[r²SCAN+U] ZnNiFeGaO5 (P3m1): formation energy = -1.61 eV atom⁻¹